Calculated properties

compound	symmetry	case	theory	calculated band gap [eV]
monoclinic AlIn<sub>2</sub>As<sub>3</sub>	Cm	-	HSE06	0.00
monoclinic Zn<sub>2</sub>HgBeMg<sub>2</sub>Te<sub>6</sub>	C2	[100]–[010] shear strain: +6.75%	DD-r2SCANH	2.12